Computed values

Q: What does transition-state theory on rev-vdW-DF2//r²SCAN+rVV10 give for the reaction O-H* + HfCp(OMe)3 → O-Hf(C5H5)(OMe)2* + MeOH (HfCp(OMe)3 = (cyclopentadienyl)trimethoxohafnium) at a full inhibitor layer of acetic acid (bound by AcOH + OH* → C2H3O2* + H2O; 6.7 per nm²), less one molecule per cell, on amorphous HfO$_{2}$ with 6.7 OH/nm² (1.19 nm² cell, gas at 10 Pa) (remark: not checked against measurements; a spectator ligand has slipped on or left its metal; an unconfirmed saddle; one patch of a glass that a learned potential made; other bonds change too; with estimated vibrations)?
A: The Arrhenius activation energy of the reaction from the adsorbed state (250 °C) is 0.79 eV, the log10 of the rate constant of the reaction from the adsorbed state in s⁻¹ (250 °C) is -0.6, the log10 of the reverse rate constant in s⁻¹ (250 °C) is 10.0 and the log10 of the reaction probability per collision (250 °C) is -13.9.

Task: estimate the transition-state theory on HSE06-D3(BJ)//r²SCAN+rVV10 result for the reaction [C8H17O3P]H* + Ru(EtCp)2 → [C8H17O3P]Ru(EtCp)* + EtCpH (Ru(EtCp)2 = bis(ethylcyclopentadienyl)ruthenium) at a full inhibitor layer of octylphosphonic acid (bound by OctPO3H2 + OH* → PC8H18O3* + H2O; 4.1 per nm²) on amorphous SiO$_{2}$ with 4.1 OH/nm² (1.45 nm² cell, gas at 10 Pa) (remark: not checked against measurements; from a constrained structure, not a true saddle; one patch of a glass that a learned potential made; the slab has a lower form; with estimated vibrations).
Answer: Arrhenius activation energy of the reaction from the adsorbed state (250 °C) 6.00 eV, log10 of the rate constant of the reaction from the adsorbed state in s⁻¹ (250 °C) -46.8 and log10 of the reaction probability per collision (250 °C) -59.9

Q: What does transition-state theory on rev-vdW-DF2//r²SCAN+rVV10 give for the reaction Y(MeCp)3 → C18H20Y* + H* (by C-H scission; Y(MeCp)3 = tris(methylcyclopentadienyl)yttrium) at a full inhibitor layer of (dimethylamino)trimethylsilane (bound by SiMe3(NMe2) → SiC5H14N* + ½ H2; 2.0 per nm²), less one molecule per cell, on W(110) (clean surface) (1.48 nm² cell, gas at 10 Pa) (remark: not checked against measurements; with estimated vibrations)?
A: The Arrhenius activation energy of the reaction from the adsorbed state (250 °C) is 1.11 eV, the log10 of the rate constant of the reaction from the adsorbed state in s⁻¹ (250 °C) is 2.4, the log10 of the reverse rate constant in s⁻¹ (250 °C) is 2.7 and the log10 of the reaction probability per collision (250 °C) is 0.0.

Task: estimate the transition-state theory on optB88-vdW//r²SCAN+rVV10 result for the reaction [C4H9S]* + HfCl4 → Cl* + [C4H9S]HfCl3 at a full inhibitor layer of butanethiol (bound by BuSH → C4H9S* + ½ H2; 5.6 per nm²) on bare Cu(110) (1.08 nm² cell, gas at 10 Pa) (remark: not checked against measurements; from a constrained structure, not a true saddle; the top may be a constrained point on the way into the layer; with estimated vibrations).
Answer: Arrhenius activation energy of the reaction from the adsorbed state (250 °C) 1.93 eV, log10 of the rate constant of the reaction from the adsorbed state in s⁻¹ (250 °C) -6.6 and log10 of the reaction probability per collision (250 °C) -19.8